First-principles data

Task: estimate the DD-RSH-CAM result for an O atom occupying an As lattice site in As1 Ga4 Sb3 in P-43m, #215.
Answer: transition level above valence band (+1/0) 0.29 eV, transition level below conduction band (+1/0) 0.18 eV, transition level above valence band (0/-1) 0.29 eV and transition level below conduction band (0/-1) 0.18 eV

Task: estimate the r2SCAN meta-GGA result for Ir1 Mg1 O6 Rh2 in R3, #146.
Answer: rms displacement at 298 K (O, c) 0.069 Å and rms displacement at 298 K (O, perpendicular to c) 0.064 Å

Task: estimate the r2SCAN meta-GGA result for manganese metal (Mn) in C2/m, #12.
Answer: Curie Weiss temperature -1820 K

Q: What does r²SCAN with HSE06 band edges give for a native O interstitial in Hf3 O8 Sr2 in C2/m, #12 (growth conditions giving the lowest defect formation energy)?
A: The formation energy with Fermi level at valence band top (charge +2) is 0.30 eV and the formation energy with Fermi level at valence band top (charge +1) is 0.88 eV.

Q: What does r²SCAN with HSE06 band edges give for a vanadium atom occupying a Bi lattice site in Ag1 Bi1 F4 in P4/mmm, #123 (remark: further charges may be stable)?
A: The zero phonon line (hole capture at charge 0) is 2.22 eV.

Task: estimate the r²SCAN+SOC result for MnRu5Ga4 in P4/mmm.
Answer: orbital moments (spins along c, Mn) 0.029 μB and orbital moments (spins along a, Mn) 0.024 μB

Task: estimate the r²SCAN with HSE06 band edges result for Sb on Sn's site in TiSnO4 in I41md (in the growth that favours it most).
Answer: formation energy with Fermi level in mid gap -1.13 eV

Q: What does HSE06 hybrid DFT give for Cl1 N1 Np1 in R-3m, #166?
A: The computed least direct gap is 1.40 eV.

Task: estimate the HSE06 hybrid DFT result for Sc vacancy in ScInTe3 in Cmc21 (remark: further charges may be stable).
Answer: transition level above valence band (+1/-1) 0.43 eV and transition level below conduction band (+1/-1) 0.73 eV

Task: estimate the r²SCAN+U with HSE06's shift result for amorphous SiO₂-P₂O₅-La₂O₃ (molar ratio 75:16.2:8.8) (remark: a learned potential made the glass).
Answer: computed Tauc gap 6.972 eV and refractive index at 633 nm 1.562

Q: What does r2SCAN meta-GGA give for La2AgAu3Zn4 in P-4m2?
A: The field gradient Vzz (Ag) is -0.32 ×10²¹ V/m².

Task: estimate the r2SCAN meta-GGA result for Zr₅₁Si₂₃B₁₄Ni₁₂ glass (remark: a learned potential made the glass; the density missed its lab check).
Answer: mean coordination by solid-angle shells 11.367 and mean bond length by solid-angle shells 2.877 Å